Crystal & Case & Functional & Remark & O 1s binding energy shift in the initial-state approximation, relative to the O mean in the pristine film [eV] & Initial-state oxygen 1s core-electron binding energy minus that of the same atom without the defect [eV] \\
\hline
amorphous InGaZnO4 (cooled at 270 K/ps) & O atom (neighbours Ga at 1.89 Å (which has 5 O), Ga at 1.92 Å (4 O), Zn at 1.93 Å (4 O); 3.53 Å from the defect) at interstitial H (charge -1; as H on metal; nearest metals Ga at 1.7 Å, Zn at 1.8 Å, Zn at 2.6 Å, In at 3.0 Å and Ga at 3.1 Å) & r²SCAN & not checked against measurements; a learned potential made the glass; usually not the lowest form at this charge; without the cell's charged background, about 0.2 eV higher per unit of positive charge; with the core hole its sign may differ & -0.28 & -0.48 \\